First-principles data

crystal  space group  theory  result
intermetallic Pd₂Au₃  #15  r2SCAN  density 16.25 g/cm³; cohesive energy 3.80 eV/atom; states at Fermi level 0.291 per eV per atom
Mg₂Si₅O₁₂  #23  r2SCAN  calculated band gap 5.64 eV